Simulation summary

Q: What does ωB97M-V//r²SCAN+rVV10 give for the reaction Al* + 3 F* + H2(g) → Al vacancy + AlHF2(g) + HF(g) at a top Al atom (originally bonded to 5 F) on amorphous-phase AlF3 (1.39 nm² surface cell) (remark: r2SCAN+rVV10 missed its lab check on which materials etch; one site of one small amorphous model)?
A: The energy of the overall reaction per atom removed is 5.71 eV.

Q: What does ωB97M-V//r²SCAN+rVV10 give for the reaction Al* + 3 F* + 2 CO(g) → Al vacancy + AlF3(CO)2(g) at a top Al atom (originally bonded to 3 O and 3 F) on fluorinated α-Al2O3(0001), with 15.3 F per nm² (1.37 nm² cell) (remark: not checked against measurements)?
A: The energy of the overall reaction per atom removed is 3.70 eV.

Q: What does rev-vdW-DF2//r²SCAN+rVV10 give for the reaction Ga* + 3 F* + 3 CH3COOH(g) → Ga vacancy + Ga(CH3COO)3(g) + 3 HF(g) at a top Ga atom (originally bonded to 3 F and 2 O) on fluorinated β-Ga2O3 (010) surface with an F coverage of 11.6 nm⁻² (1.37 nm² surface cell) (remark: r2SCAN+rVV10 missed its lab check on which materials etch; the surface is metastable, as it has a lower form)?
A: The energy of the overall reaction per atom removed is 3.31 eV.

Q: What does RPBE//r²SCAN+rVV10 give for the etch reaction Cu(s) + HCl(g) + PF3(g) → CuCl(PF3)(g) + 0.5 H2(g) of Cu(s) (space group Fm-3m) (remark: only r2SCAN+rVV10 has a lab check's verdict)?
A: The energy of the overall reaction per atom removed is 0.09 eV.

Task: estimate the rev-vdW-DF2//r²SCAN+rVV10 result for the etch reaction ZrF4(s) + 4 CH3OH(g) → Zr(OCH3)4(g) + 4 HF(g) of ZrF4 in its bulk form (space group C2/c) (remark: only r2SCAN+rVV10 has a lab check's verdict).
Answer: energy of the overall reaction per atom removed 3.70 eV

Task: estimate the RPBE//r²SCAN+rVV10 result for the etch reaction 1/2 In2O3(s) + 3 Hdmae(g) → In(dmae)3(g) + 1.5 H2O(g) (dmae = 2-dimethylaminoethoxide) of In2O3 in its bulk form (space group Ia-3) (remark: only r2SCAN+rVV10 has a lab check's verdict).
Answer: energy of the overall reaction per atom removed 1.07 eV

Task: estimate the ωB97M-V//r²SCAN+rVV10 result for the etch reaction HfF4(s) + 2 PEt3(g) → HfF4(PEt3)2(g) of HfF4 in its bulk form (space group C2/c) (remark: only r2SCAN+rVV10 has a lab check's verdict).
Answer: energy of the overall reaction per atom removed 0.87 eV

Q: What does r²SCAN+rVV10 give for the reaction Hf* + 4 F* + SiCl4(g) → Hf vacancy + HfF3Cl(g) + SiFCl3(g) at a top Hf atom (originally bonded to already come out onto the surface, 6.3 Å from its site, and has 6 F) on fluorinated (-111)-oriented slab of monoclinic HfO2 with 18.3 × 10¹⁴ fluorine atoms per cm² (reconstructed surface, 1.31 nm² cell) (remark: this method missed its lab check on which materials etch; the surface has many rebuilt forms, and lower ones may exist; the surface is metastable, as it has a lower form)?
A: The energy of the overall reaction per atom removed is 2.49 eV.

Q: What does ωB97M-V//r²SCAN+rVV10 give for the reaction Zn* + 2 F* + 2 pyridine(g) → Zn vacancy + ZnF2(py)2(g) (py = pyridine) at a top Zn atom (originally bonded to 4 F and 1 O) on fluorinated w-ZnO(10-10) (11.9 F/nm²) (1.34 nm² surface cell) (remark: not checked against measurements; the surface is metastable, as it has a lower form)?
A: The energy of the overall reaction per atom removed is 0.59 eV.

Q: What does RPBE//r²SCAN+rVV10 give for the reaction Mg* + 2 Cl* + NH3(g) → Mg vacancy + MgCl(NH2)(g) + HCl(g) at a top Mg atom (originally bonded to 5 Cl) on MgCl2 (10-14) (1.56 nm² surface cell) (remark: r2SCAN+rVV10 missed its lab check on which materials etch)?
A: The energy of the overall reaction per atom removed is 3.44 eV.

Q: What does rev-vdW-DF2//r²SCAN+rVV10 give for the reaction Zr* + 4 F* + 3 Ga(NMe2)3(g) → Zr vacancy + ZrF(NMe2)3(g) + 3 GaF(NMe2)2(g) at a top Zr atom (originally bonded to already come out onto the surface, 6.4 Å from its site, and has 6 F) on fluorinated (-111)-oriented slab of monoclinic ZrO2 with 18.0 × 10¹⁴ fluorine atoms per cm² (reconstructed surface, 1.33 nm² cell) (remark: r2SCAN+rVV10 missed its lab check on which materials etch; the surface has many rebuilt forms, and lower ones may exist; the surface is metastable, as it has a lower form)?
A: The energy of the overall reaction per atom removed is 3.34 eV.

Task: estimate the ωB97M-V//r²SCAN+rVV10 result for the etch reaction ZrF4(s) + HCl(g) → ZrF3Cl(g) + HF(g) of ZrF4 in its bulk form (space group C2/c) (remark: only r2SCAN+rVV10 has a lab check's verdict).
Answer: energy of the overall reaction per atom removed 2.84 eV

Task: estimate the rev-vdW-DF2//r²SCAN+rVV10 result for the etch reaction Mo(s) + 4 CO(g) → Mo(CO)4(g) of Mo(s) (space group Im-3m) (remark: only r2SCAN+rVV10 has a lab check's verdict).
Answer: energy of the overall reaction per atom removed -1.51 eV

Task: estimate the rev-vdW-DF2//r²SCAN+rVV10 result for the reaction Ga* + 3 F* + SiI4(g) → Ga vacancy + GaF2I(g) + SiFI3(g) at a top Ga atom (originally bonded to 5 F) on (01-12) GaF3 at the fivefold site (2.01 nm² surface cell) (remark: r2SCAN+rVV10 missed its lab check on which materials etch).
Answer: energy of the overall reaction per atom removed 2.60 eV

Q: What does RPBE//r²SCAN+rVV10 give for the reaction La* + 3 F* + 3 Hacac(g) → La vacancy + La(acac)3(g) + 3 HF(g) at a top La atom (originally bonded to 9 F) on LaF3(0001) (1.33 nm² cell) (remark: r2SCAN+rVV10 missed its lab check on which materials etch)?
A: The energy of the overall reaction per atom removed is 3.02 eV.

Task: estimate the rev-vdW-DF2//r²SCAN+rVV10 result for the reaction Li* + F* + HNMe2(g) → Li vacancy + Li(NMe2)(g) + HF(g) at a top Li atom (originally bonded to 5 F) on LiF (100) (1.18 nm² surface cell) (remark: r2SCAN+rVV10 missed its lab check on which materials etch).
Answer: energy of the overall reaction per atom removed 5.46 eV

Q: What does rev-vdW-DF2//r²SCAN+rVV10 give for the etch reaction InF3(s) + 3 HBr(g) → InBr3(g) + 3 HF(g) of InF3 in its bulk form (space group R-3c) (remark: only r2SCAN+rVV10 has a lab check's verdict)?
A: The energy of the overall reaction per atom removed is 0.54 eV.